We ran linear response in r2SCAN on P4S3Y8 (C2/m, No. 12) and found that its electron-phonon coupling λ is 0.33.
We ran linear response in r2SCAN on BRuSr (P4/nmm, No. 129) and found that its electron-phonon coupling λ is 0.34.